TiRu4Ge3 (space group #139), (100) slab, 8.5 Å thick
functional: r²SCAN+SOC
remark: doubtful: it includes the strain energy of another functional's geometry
surface energy: 1.63 J/m^2

ZrFeSb (space group #186), (11-20) slab, 10.8 Å thick
functional: GAM
remark: doubtful: it includes the strain energy of another functional's geometry
surface energy: 1.20 J/m^2

SrRh2Sn2 (space group #139), (100) slab, 4.4 Å thick
functional: GGA-PBEsol
surface energy: 1.11 J/m^2

ordered Sc0.5Ga0.5N (space group #166), (10-10) slab, 5.4 Å thick
functional: LAK
remark: doubtful: it includes the strain energy of another functional's geometry
surface energy: 1.49 J/m^2

ordered LaIn0.5Ga0.5 (space group #225), (110) slab, 10.8 Å thick
functional: GGA-PBEsol
surface energy: 0.87 J/m^2

Au3CuIn (space group #59), (001) slab, 15.6 Å thick
functional: r²SCAN+SOC
surface energy: 0.85 J/m^2

SrAg2AlSe4 (space group #23), (001) slab, 3.9 Å thick
functional: GGA-PBEsol
surface energy: 0.44 J/m^2

UFeSi (space group #62), (010) slab, 5.8 Å thick
functional: LDA
remark: doubtful: it includes the strain energy of another functional's geometry
surface energy: 2.22 J/m^2

Ca4BiTe2Br (space group #139), (100) slab, 15.7 Å thick
functional: HSE
surface energy: 0.33 J/m^2

Au3Ag2In2 (space group #12), (100) slab, 9.2 Å thick
functional: LDA
remark: doubtful: it includes the strain energy of another functional's geometry
surface energy: 1.44 J/m^2

ZrTiAg (space group #107), (100) slab, 9.3 Å thick
functional: HSE
remark: doubtful: it includes the strain energy of another functional's geometry
surface energy: 1.92 J/m^2

CaRhSn2 (space group Cmcm), (001) surface, 14.9 Å film
functional: GGA-PBEsol
surface energy: 1.05 J/m^2

Cr4Fe (space group #12), (010) slab, 8.0 Å thick
functional: r²SCAN
remark: doubtful
surface energy: 3.23 J/m^2

MgTaPt2 (space group P4/mmm), (110) surface, 8.1 Å film
functional: MACE-MPA-0 (machine-learned potential)
surface energy: 1.69 J/m^2

Mo8Ru (space group I4/mmm), (110) surface, 13.2 Å film
functional: r²SCAN+SOC
remark: doubtful: it includes the strain energy of another functional's geometry
surface energy: 3.08 J/m^2

YCu2As2 (space group P-3m1), (11-20) surface, 4.0 Å film
functional: PET-OMat-S (machine-learned potential)
surface energy: 0.74 J/m^2

C14 TiCr2, (10-10) slab, 8.4 Å thick
functional: HSE
remark: doubtful: it includes the strain energy of another functional's geometry
surface energy: 3.14 J/m^2

V2Pd3 (space group #139), (110) slab, 3.8 Å thick
functional: r²SCAN
surface energy: 2.17 J/m^2

ordered LaP0.2As0.8 (space group #71), (010) slab, 12.2 Å thick
functional: r²SCAN+D3(BJ)-ATM
surface energy: 0.76 J/m^2

Ni2MnGa (space group #139), (100) slab, 3.7 Å thick
functional: LDA
remark: doubtful: it includes the strain energy of another functional's geometry
surface energy: 2.28 J/m^2

BaMgO2 (space group P4/nmm), (100) surface, 11.8 Å film
functional: HISS
remark: doubtful: it includes the strain energy of another functional's geometry
surface energy: 0.99 J/m^2

TaAgS2 (space group #194), (10-10) slab, 5.7 Å thick
functional: SevenNet-l3i5 (machine-learned potential)
surface energy: 0.91 J/m^2

ScAu8Ga2 (space group #2), (001) slab, 14.8 Å thick
functional: GGA-PBEsol
surface energy: 0.89 J/m^2

ordered Mg0.5Zn0.5Te (space group #33), (010) slab, 17.7 Å thick
functional: r²SCAN+D3(BJ)-ATM
surface energy: 0.39 J/m^2

ZrNbW2N4 (space group #187), (11-20) slab, 7.3 Å thick
functional: HSE
remark: doubtful: it includes the strain energy of another functional's geometry
surface energy: 2.16 J/m^2

Si2CGe (space group Fmm2), (110) surface, 13.0 Å film
functional: r²SCAN
surface energy: 1.15 J/m^2

CuNi3Sn2Sb (space group #8), (010) slab, 6.0 Å thick
functional: GGA-PBEsol
surface energy: 1.38 J/m^2

YCu4 (space group #139), (001) slab, 6.7 Å thick
functional: r²SCAN
surface energy: 1.26 J/m^2

BaIn3Bi2 (space group #12), (001) slab, 7.9 Å thick
functional: GGA-PBEsol
surface energy: 0.36 J/m^2

W2Si3Ge (space group Amm2), (010) surface, 6.9 Å film
functional: r²SCAN
surface energy: 2.23 J/m^2

MnFe3Co2 (space group #65), (010) slab, 11.9 Å thick
functional: MEAM (force field)
surface energy: 2.23 J/m^2

LiInSi2O6 clinopyroxene, (001) slab, 5.1 Å thick
functional: r²SCAN+D3(BJ)
surface energy: 1.60 J/m^2